DFT results

the Al vacancy on Al/Pt-terminated fluorite PtAl2(110), ideal cut / r2SCAN (remark: not checked against measurements; this ideal face wouldn't be stable in equilibrium) / E_form^eff (T = 300 °C, vs. bulk crystal at exact stoichiometry): 1.05 eV
gas-phase reaction Si(SiH3)(NMe2)3 → Si(SiH3)(NMe2)2 + NMe2 / CCSD(T)//PBE0-D3(BJ) (remark: not checked against measurements) / bond dissociation enthalpy at 298 K: 390.8 kJ mol⁻¹
gaseous GeMe3(OtBu), name: (tert-butoxy)trimethylgermane / ωB97M-V without VV10//ωB97X-D3(BJ) / dipole moment: 1.26 D
amorphous carbon-doped silicon oxide (SiCOH) with a methyl/Si molar ratio of two thirds (represented by Si27C18O45H54), reaction Si-CH3 + H2S → Si-SH + CH4 of one molecule with one Si-CH3 bond, product state for one representative 1.84 Å Si–C bond, attacked Si initially coordinated by 3 O and 1 C, leaving C by 3 H and 1 Si at 111°, 111° and 111° to that bond / r²SCAN+rVV10 (remark: the glass is a bond-switching model) / net charge on the attacked Si by Bader partitioning: 3.14 e / QTAIM charge of the molecule's S atom: -0.68 e
CH3C(N)NC(CH2)CH2* dissociation into CH2C(CH2)N* and CH3CN* on Cu(111) / harmonic transition-state theory on rev-vdW-DF2 (remark: this method missed its lab check on barriers) / decadic logarithm of the forward rate coefficient in s⁻¹ at 200 °C: 0.4 / decadic logarithm of the forward rate coefficient in s⁻¹ at 300 °C: 2.7 / decadic logarithm of the forward rate coefficient in s⁻¹ at 400 °C: 4.4 / log10 of the site-normalized backward rate constant in s⁻¹ at unit coverages, 300 °C: 9.3
otherwise H-covered Si(001)-2×1 with rebonded SB steps, reaction SiCl4(g) → SiCl3* + Cl* (dissociative adsorption) at the two atoms of the upper terrace's last dimer (bare Si and bare Si), 4.73 nm² cell / transition-state theory on rev-vdW-DF2//r²SCAN+rVV10 (remark: r2SCAN+rVV10 missed its lab check on barriers; a barrierless path may exist) / base-10 logarithm of the per-site rate (s⁻¹, per free site) of barrier crossing from the gas at 1 Torr and 400 °C: 1.2 / base-10 logarithm of the per-site rate (s⁻¹, per free site) of barrier crossing from the gas at 1 Torr and 600 °C: 1.4 / base-10 logarithm of the per-site rate (s⁻¹, per free site) of barrier crossing from the gas at 1 Torr and 800 °C: 1.6 / base-10 logarithm of the per-site rate (s⁻¹, per free site) of barrier crossing from the gas at 1 Torr and 1000 °C: 1.7 / log10 k (s⁻¹) for barrier crossing from the adsorbed state, 400 °C: 9.4 / log10 k (s⁻¹) for barrier crossing from the adsorbed state, 600 °C: 10.1
amorphous oxide of Ga and Zn in the atomic ratio 2:1, O atom (bonded to 1 Ga and 2 Zn; 3.16 Å from the defect) at an O vacancy holding one H (charge +1; as H on metal; the missing O was bonded to 3 Ga; nearest metals Ga at 1.8 Å, Ga at 2.0 Å, Ga at 2.3 Å, Zn at 3.2 Å and Ga at 3.3 Å) / r2SCAN (remark: not checked against measurements; a learned potential made the glass; without the cell's charged background, about 0.2 eV higher per unit of positive charge; with the core hole its sign may differ) / initial-state O 1s core-level shift (CLS) from the mean O binding energy in the defect-free film: -0.58 eV / defect-induced initial-state shift in the O 1s binding energy of the same atom: 0.03 eV
gaseous PtHMe3, name: hydridotrimethylplatinum / ωB97M-V without VV10//ωB97X-D3(BJ) / dipole moment: 0.54 D
reaction AlI* → Al* + I* on Al/Ni-terminated NiAl(110) precovered with 3.2 I per nm², surface cell area 0.94 nm² / rev-vdW-DF2 (remark: this method missed its lab check on clean surfaces' barriers; the barrier may be too high, as the path starts above the reactants' lowest state; any barrier to entering the layer is left out; an earlier saddle may be higher) / TS energy vs. gas-phase reactant: -1.32 eV
tetragonal hafnium silicate (I4_1/amd, #141), phosphorus replacing silicon, charge -2, spin 1/2, about C1 symmetry, nucleus: P with 3 O at 1.66 to 1.80 Å and 1 Si at 2.44 Å, part of the defect and with the most spin / PBEsol on HSE06 geometries (remark: this charge is never the stable one; the isotropic part lacks core polarization; in a test radical the isotropic part was over 25% off the all-electron value) / ³¹P isotropic hyperfine interaction a_iso: 1660 MHz / dipolar ³¹P hyperfine coupling T (A∥ = A_iso + 2T): 167 MHz
gaseous Al(vinyl)2⁻, singlet, anion of: divinylaluminium / ωB97X-D3(BJ) / zero-point energy correction: 2.215 eV
a-InGaZnO (In:Ga:Zn = 1:3:6), O atom (bonded to 1 In, 1 Ga and 2 Zn; 3.53 Å from the defect) at interstitial H (charge -1; as H on metal; nearest metals Zn at 1.6 Å, Zn at 1.7 Å, Ga at 2.3 Å, Zn at 2.8 Å and In at 3.1 Å) / r2SCAN (remark: not checked against measurements; a learned potential made the glass; usually not the lowest form at this charge; without the cell's charged background, about 0.2 eV higher per unit of positive charge; with the core hole its sign may differ) / initial-state O 1s core-level shift (CLS) from the mean O binding energy in the defect-free film: 0.03 eV / defect-induced initial-state shift in the O 1s binding energy of the same atom: -0.18 eV
surface reaction HCN_ads → CN_ads + H_ads on TiN(100), N/Ti termination / RPBE//rev-vdW-DF2 (remark: not checked against measurements) / reaction energy for separately adsorbed reactants and products: -0.08 eV
the reactant complex of the gas-phase ligand exchange SiH3N(CH3)2 + Al(C2H5)3 → SiH2(CH2CH3)(N(CH3)2) + AlH(C2H5)2, singlet / ωB97X-D3(BJ) / Al–H distance (bond formed in the reaction): 3.29 angstrom / Mayer bond order of the Al–H bond formed in the reaction: 0.00
tetragonal tungsten disilicide (I4/mmm, #139), randomly distributed substitutional B on Si sites, 5.8 defects per 100 lattice sites, i.e. 9% of the Si sublattice / r²SCAN on PBEsol geometries / approx. W share of PDOS(EF): 94 % / approx. Si share of PDOS(EF): 5 % / approx. B share of PDOS(EF): 1 %
gaseous GeCl2(PMe3)⁻, doublet, anion of: dichloro(trimethylphosphine)germanium / ωB97X-D3(BJ) / shortest centre–ligand Ge–Cl bond distance: 2.504 angstrom / maximum centre-to-ligand Ge–Cl distance: 2.841 angstrom / Ge–P distance: 2.414 angstrom / Cl-Ge-Cl bond angle: 161 ° / minimum Cl-Ge-P angle: 74 ° / largest Cl–Ge–P bond angle: 88 °